ZrTi2Rh (space group Cmcm)
functional: PBEsol
shear modulus: 26 GPa
tensile modulus: 73 GPa

L21 Rh$_2$MnSi
functional: r2SCAN
shear modulus: 74 GPa
tensile modulus: 200 GPa

ordered Mg$_{0.5}$Cd$_{0.5}$O (space group I4$_1$/amd)
functional: r2SCAN
shear modulus: 76 GPa
tensile modulus: 196 GPa

Co$_2$PtCu$_2$ intermetallic (space group Cmmm)
functional: r2SCAN
shear modulus: 82 GPa
tensile modulus: 216 GPa

Ta3W (space group P4/nmm)
functional: r2SCAN
shear modulus: 60 GPa
tensile modulus: 164 GPa

ZnInAsTe (space group R3m)
functional: r2SCAN+rVV10
shear modulus: 26 GPa
tensile modulus: 67 GPa

CrOsO$_4$ (chromium osmium oxide) (space group I4$_1$md)
functional: r2SCAN+rVV10
shear modulus: 108 GPa
tensile modulus: 285 GPa

Mn4CoGa3 (space group Im-3m)
functional: r2SCAN
shear modulus: 55 GPa
tensile modulus: 142 GPa

Mg$_4$Si$_2$O$_7$(NH$_2$)(OH) (space group Cm)
functional: r2SCAN+rVV10
shear modulus: 27 GPa
tensile modulus: 72 GPa

Sb3SeS3 (space group P-1)
functional: r2SCAN+rVV10
shear modulus: 10 GPa
tensile modulus: 24 GPa

Bi$_2$CdO$_6$ (bismuth cadmium oxide) (space group Pnnm)
functional: r2SCAN
shear modulus: 54 GPa
tensile modulus: 141 GPa

Ti$_4$GaB$_6$ (titanium gallium boride) (space group Cmmm)
functional: r2SCAN
shear modulus: 192.4 GPa
tensile modulus: 446 GPa

VO (vanadium monoxide) (space group Pmmn)
functional: r2SCAN
shear modulus: 99 GPa
tensile modulus: 252 GPa

α-aluminium fluoride (space group R$\bar{3}$c)
functional: r2SCAN
shear modulus: 69.5 GPa
tensile modulus: 140 GPa

Ca$_3$CdSe$_4$ (calcium cadmium selenide) (space group Pm$\bar{3}$m)
functional: r2SCAN+rVV10
shear modulus: 35 GPa
tensile modulus: 88 GPa

Fe$_2$Pd$_3$ intermetallic (space group Cmcm)
functional: r2SCAN
shear modulus: 43 GPa
tensile modulus: 120 GPa

CrSeBr (chromium selenide bromide) (space group Pmmn)
functional: r2SCAN+rVV10
shear modulus: 24 GPa
tensile modulus: 58 GPa

L-antimony(III) oxyfluoride
functional: r2SCAN
shear modulus: 8 GPa
tensile modulus: 21 GPa

Zr$_3$Os$_3$Si$_2$B (space group P$\bar{6}$2m)
functional: r2SCAN
shear modulus: 132 GPa
tensile modulus: 333 GPa

NiPd6Hg5 (space group P4/mmm)
functional: r2SCAN
shear modulus: 38 GPa
tensile modulus: 103 GPa

AlTe (aluminum monotelluride) (space group R3m)
functional: r2SCAN
shear modulus: 12 GPa
tensile modulus: 29 GPa

YMo$_3$(BO$_3$)$_4$ (space group R32)
functional: r2SCAN+U
shear modulus: 48 GPa
tensile modulus: 132 GPa

Re$_2$Tc$_5$Os$_2$Ge (rhenium technetium osmium germanide) (space group Amm2)
functional: r2SCAN
shear modulus: 140 GPa
tensile modulus: 369 GPa

Sr2CaH6 (space group P-62m)
functional: r2SCAN
shear modulus: 34 GPa
tensile modulus: 82 GPa